First-principles data

tetragonal CuCo2Ti2 (space group P4/mbm)
functional: r2SCAN+rVV10
calculated energy band gap: 0.00 eV